With DFT (r2SCAN), we obtain for Y6As2PS3 (space group C2/m) a ⟨q_Bader⟩(Y) of 1.79 e, a ⟨q_Bader⟩(As) of -1.93 e, a ⟨q_Bader⟩(P) of -2.05 e and a ⟨q_Bader⟩(S) of -1.61 e. Calculations on AcHgH2F8 (space group P-1) with DFT (r2SCAN) yield a volume per atom of 12.7 A^3/atom. Calculations on ScZrNiPt (space group F4̄3m, cubic) with DFT (r2SCAN) yield an interband ε_2 at 0.5 eV of 95, an interband ε_2 at 0.75 eV of 26, an interband ε_2 at 1 eV of 18, an interband ε_2 at 1.25 eV of 14, an interband ε_2 at 1.5 eV of 12 and an interband ε_2 at 2 eV of 9.7. With r2SCAN+rVV10, we obtain for Ca3Al2Sb4 (space group Pnnm) a mean Bader basin volume V_Bader of Ca of 15.1 Å^3, a mean Bader basin volume V_Bader of Al of 10.8 Å^3 and a mean Bader basin volume V_Bader of Sb of 48.3 Å^3. Calculations on MgPd₄Te (space group Amm2, orthorhombic) with DFT (r2SCAN) yield a principal component of the electric field gradient at the magnesium site of -0.63 ×10²¹ V/m², an EFG asymmetry parameter η at the Mg site of 0.35, a Mg quadrupolar coupling constant C_Q (absolute value) of 3.05 MHz, a highest Mg NQR frequency of 0.894 MHz, a principal component of the electric field gradient at the tellurium site of 7.78 ×10²¹ V/m² and an EFG asymmetry parameter η at the Te site of 0.24. With DFT (r2SCAN), we obtain for Hf8Rh2O (space group C2/m) a principal component of the electric field gradient at the rhodium site of -11.9 ×10²¹ V/m², an EFG asymmetry parameter η at the Rh site of 0.84, a principal component of the electric field gradient at the oxygen site of -1.03 ×10²¹ V/m², an EFG asymmetry parameter η at the O site of 0.08, an O quadrupolar coupling constant C_Q (absolute value) of 0.636 MHz and a highest O NQR frequency of 0.191 MHz. With r2SCAN+rVV10, we obtain for Cs2MnTe2 (space group Ibam) an elastic stiffness C44 of 0.5 GPa, an elastic stiffness C55 of 6.4 GPa and an elastic stiffness C66 of 2.5 GPa. Calculations on Fe5Cu (space group Cmmm) with DFT (r2SCAN) yield a site-projected magnetic moment of Cu of 0.12 μ_B. With r2SCAN+rVV10, we obtain for ordered Mg₀.₇₅Cd₀.₂₅Se (space group P4̄3m, cubic) an elastic stiffness C11 of 63.5 GPa, an elastic stiffness C12 of 45.3 GPa and an elastic stiffness C44 of 24.3 GPa. Calculations on YFeSi3 (space group I4mm) with DFT (r2SCAN) yield an Y 4d electron count per atom (filled states) of 2.3, a mean energy of the filled yttrium 4d states measured from the Fermi level of -3.19 eV, a Fe 3d electron count per atom (filled states) of 7.2, a mean energy of the filled iron 3d states measured from the Fermi level of -1.78 eV, a Si 3p electron count per atom (filled states) of 2.7 and a mean energy of the filled silicon 3p states measured from the Fermi level of -3.89 eV. With DFT (r2SCAN), we obtain for Y₆Si₂TeS₃ (space group C2/m, monoclinic) a density of electronic states at ε_F of 0.28 per eV per atom. Calculations on C₁₄H₂₀CoSi₂ (space group P2₁, monoclinic) with r2SCAN+rVV10 yield an E_above_hull of 170 meV/atom, a cohesive energy E_c of 4.62 eV/atom and a ρ_calc of 1.45 g cm⁻³.